1. single adatom of Co on Ru(0001) with one quarter of its top-layer sites taken by Sn: PBEsol (remark: the added element's arrangement is assumed) distance to the nearest Ru atom (at the easiest hop's saddle) 2.18 Å, height above the clean surface's outermost atom (at the easiest hop's saddle) 1.37 Å, Bader charge (at the easiest hop's saddle) 0.07 e, magnitude of its Hirshfeld spin moment (at the easiest hop's saddle) 1.59 μB